First-principles data

Cs3VTe2S2 [Fmm2] by r²SCAN, of the electrons alone, at long wavelengths -> optical birefringence 0.174, index of refraction 2.041